DFT results

DFT (PBEsol) gives Ca6CoPdTi2O12 (R32) (remark: doubtful: a missing or small moment may come from starting with too little spin, or none) a density of 4.394 g/cm³, a mean distance to the nearest neighbour of 2.073 Å, a lattice constant a of 9.191 Å, a lattice constant c of 10.75 Å and a mean distance from the Pd site to its 6 nearest neighbours of 2.297 Å.
DFT (PBEsol) predicts that Al3InP4 (#215) (-1% uniaxial strain along [001]) has a density of 3.082 g/cm³, a mean distance to the nearest neighbour of 2.394 Å, a shortest distance from Al to its first shell of neighbours of 2.377 Å, a longest distance from Al to its first shell of neighbours of 2.377 Å and a mean transverse strain of 0.351 %.